DFT results

HSE06 gives tetragonal La3O4At in P4/mmm, No. 123 a calculated VBM–CBM gap of 3.84 eV.

r2SCAN gives monoclinic KVO8I2 in P2_1/c, No. 14 a calculated VBM–CBM gap of 3.05 eV.

r2SCAN predicts that tetragonal CrMoW in I4mm, No. 107 has a calculated VBM–CBM gap of 0.00 eV.

HSE06 predicts that tetragonal RhBa2H5 in I4mm, No. 107 has a calculated VBM–CBM gap of 0.82 eV.

r2SCAN predicts that triclinic AgInCr2O8·2H2O in P-1, No. 2 has a calculated VBM–CBM gap of 1.62 eV.

r2SCAN+rVV10 predicts that monoclinic HgAgI3 in C2/m, No. 12 has a calculated VBM–CBM gap of 1.33 eV.

HSE06 predicts that triclinic C14H18N12NiO8 in P-1, No. 2 has a calculated VBM–CBM gap of 3.67 eV.

HSE06 gives triclinic C12H11BrN2O2S in P-1, No. 2 a calculated VBM–CBM gap of 2.78 eV.